[DFT-LDA] In2GeSTe2 in P3m1, neutral Te on the S site, 24 atoms per supercell, pure elements as reference (remark: doubtful: it includes the strain energy of another functional's geometry): formation energy = 0.18 eV
[r²SCAN+D3(BJ)-ATM] ordered MgS0.25Te0.75 in Pmm2, neutral Mg monovacancy (next to 4 Te), 32 atoms per supercell, pure elements as reference (remark: doubtful: it includes the strain energy of another functional's geometry): formation energy = 4.42 eV
[r²SCAN+D3(BJ)-ATM] TaCl3Br in Immm, neutral Br monovacancy, 30 atoms per supercell, pure elements as reference (remark: doubtful: it includes the strain energy of another functional's geometry): formation energy = 3.93 eV
[TM] La6Ge2AsTe3 in P-1, neutral Te monovacancy (site 2 of 2), 36 atoms per supercell, pure elements as reference (remark: doubtful: it includes the strain energy of another functional's geometry): formation energy = 4.24 eV
[PET-OMat-S (machine-learned potential)] CoYSb2 in P4/nmm, neutral Y monovacancy, 32 atoms per supercell, pure elements as reference: formation energy = 3.14 eV
[HSE] Sn3Ca4GeN8 in R-3m, neutral Ca monovacancy (site 1 of 2), 32 atoms per supercell, pure elements as reference (remark: doubtful: it includes the strain energy of another functional's geometry): formation energy = 6.00 eV
[r²SCAN+D3(BJ)] TaHf2S2Se4 in P3m1, neutral Ta on the Hf site (next to 3 S and 3 Se), 36 atoms per supercell, pure elements as reference: formation energy = 2.15 eV
[r²SCAN] NaGeP in R3m, neutral P vacancy, 48-atom cell, from the pure elements: formation energy = 2.58 eV
[vdW-DF2] CuK2RbCs2Sb2 in R-3m, neutral Rb monovacancy, 32 atoms per supercell, pure elements as reference (remark: doubtful: it includes the strain energy of another functional's geometry): formation energy = 0.67 eV
[SCAN+rVV10] Al2ScLa in Fm-3m, neutral La monovacancy, 32 atoms per supercell, pure elements as reference (remark: doubtful: it includes the strain energy of another functional's geometry): formation energy = 0.89 eV
[rVV10] AlGa3TeSe3 in P3m1, neutral Al monovacancy (next to 1 Ga and 3 Te), 64 atoms per supercell, pure elements as reference: formation energy = 1.88 eV
[GGA-PBEsol] Sc5Si2As in Fmmm, neutral Sc monovacancy (14-fold site), 32 atoms per supercell, pure elements as reference (remark: doubtful: it relaxed to a cell whose proportions differ from the given one's by over 8%): formation energy = 1.47 eV
[PET-MAD-S 1.6 (machine-learned potential)] SnZnTi2 in P4/mmm, neutral Zn monovacancy, 32 atoms per supercell, pure elements as reference: formation energy = 1.73 eV
[SOGGA] yttrium nickelate (YNiO3) in R-3c, neutral Y monovacancy, 40 atoms per supercell, pure elements as reference (remark: doubtful: it includes the strain energy of another functional's geometry): formation energy = 10.00 eV
[r²SCAN] Co3RhMn4 in I4/mmm, neutral Co on the Rh site, 32 atoms per supercell, pure elements as reference: formation energy = 0.47 eV
[DFT-LDA] CaMg6Cu6 in C2/m, neutral Cu vacancy (site 1 of 2), 26-atom cell, from the pure elements (remark: doubtful: it includes the strain energy of another functional's geometry): formation energy = 1.19 eV
[GGA-PBEsol] Ti5Nb3C4 in Cm, neutral Ti vacancy (site 3 of 4), 24-atom cell, from the pure elements: formation energy = 4.54 eV
[r²SCAN] Ti5Ge3N in P6_3/mcm, neutral N monovacancy, 36 atoms per supercell, pure elements as reference: formation energy = 2.85 eV
[MS-B86bl] Ge7Si5 in Pm, neutral interstitial Si, 24-atom supercell, Ge-rich conditions (remark: doubtful: it includes the strain energy of another functional's geometry): formation energy = 3.88 eV
[r²SCAN] Fe6ZnInN2 in Fm-3m, neutral Fe-on-In antisite, 40-atom cell, from the pure elements (remark: doubtful: it includes the strain energy of another functional's geometry): formation energy = -0.92 eV
[GGA-PBEsol] Cu7Pt3 in P-1, neutral Pt monovacancy (next to 10 Cu and 2 Pt), 30-atom supercell, Pt-rich conditions: formation energy = 1.68 eV
[GGA-PBEsol] GeSi5C5Sn in P2, neutral Si monovacancy (site 2 of 3), 24 atoms per supercell, pure elements as reference: formation energy = 1.89 eV
[optB88-vdW] In8Ag4Sr in C2/m, neutral H at an interstitial site, 26 atoms per supercell, pure elements as reference (remark: doubtful: it includes the strain energy of another functional's geometry): formation energy = 0.65 eV
[r²SCAN] In2LaKCl6 in R3, neutral Cl monovacancy (site 1 of 2), 30 atoms per supercell, pure elements as reference: formation energy = 4.14 eV
[HSE] TaTi2Si3 in P2/m, neutral Ta vacancy, 36-atom cell, from the pure elements (remark: doubtful: it includes the strain energy of another functional's geometry): formation energy = 1.94 eV
[PET-MAD-S 1.6 (machine-learned potential)] ZnCu4Ca2Ge3 in P-4m2, neutral C at an interstitial site, 30 atoms per supercell, pure elements as reference: formation energy = 3.18 eV
[r²SCAN] MnPd2Ga in I4/mmm, neutral Pd vacancy, 32-atom cell, from the pure elements: formation energy = 1.68 eV
[MS-B86bl] Ga2Rh4La3 in C2/m, neutral interstitial La, 27 atoms per supercell, pure elements as reference (remark: doubtful: it includes the strain energy of another functional's geometry): formation energy = 1.72 eV
[r²SCAN] BiLaRb2S4 in P2/m, neutral S monovacancy (next to 2 Bi and 1 La), 32 atoms per supercell, pure elements as reference: formation energy = 3.00 eV
[r²SCAN-L] ordered Sn0.375Ge0.375Si0.25 in R3m, neutral Si monovacancy (site 2 of 2), 32 atoms per supercell, pure elements as reference (remark: doubtful: it includes the strain energy of another functional's geometry): formation energy = 0.79 eV
[DFT-LDA] Zn6Au6Ca in C2/m, neutral Zn monovacancy (site 1 of 2), 26 atoms per supercell, pure elements as reference (remark: doubtful: it includes the strain energy of another functional's geometry): formation energy = 1.94 eV
[r²SCAN] SnPbMgS3 in P3m1, neutral Mg monovacancy, 24 atoms per supercell, pure elements as reference: formation energy = 2.50 eV